{"compound": "LaIr2Al3", "space_group": "Cmcm", "system": "neutral Ir-on-Al antisite (5-fold site), 24-atom cell, from the pure elements", "method": "PET-OMat-S (machine-learned potential)", "defect formation enthalpy ΔHf [eV]": 1.03}
{"compound": "(001) YNi₄As₂ surface", "space_group": "No. 136", "system": "3.7 Å thin film", "method": "LDA", "remark": "doubtful: it includes the strain energy of another functional's geometry", "E_surf [J/m^2]": 1.74}